Calculated properties

Compound	Symmetry	System	Theory	Electronic DOS in a window of about ±0.4 eV centered on the Fermi energy [states/eV per atom]
TaWS3Te	P3m1	N substituting for S (site 3 of 3), 3.7% N	PBE+D3(BJ)	0.383